Simulation summary

MgCd4Te5 [I-4m2]; DFT (r2SCAN); static relative permittivity 9.9
orthorhombic ordered BaSe$_{0.25}$Te$_{0.75}$ [#47], -2.4% biaxial strain in the (001) plane; DFT-PBEsol; static relative permittivity 13.5
tetragonal MgAl$_{2}$Se$_{4}$ [#121]; DFT (r2SCAN); static relative permittivity 7.4
rhombohedral SrB$_{2}$PtO$_{6}$ [#148], +1% biaxial strain in the (11-20) plane; DFT (r2SCAN); static relative permittivity 8.4
monoclinic Mg$_{3}$BeH$_{4}$F$_{4}$ [#5]; DFT-PBEsol; static relative permittivity 3.4
monoclinic CdZn$_{2}$Te$_{3}$ [#9], -0.75% biaxial strain in the (001) plane; DFT-PBEsol (remark: doubtful); static relative permittivity 11.6
Cd5S3Te2 [C2]; DFT (r2SCAN) (remark: doubtful); static relative permittivity 10.2
rhombohedral Na$_{4}$ZnAs$_{2}$ [#166]; DFT-PBEsol (remark: doubtful); static relative permittivity 10.2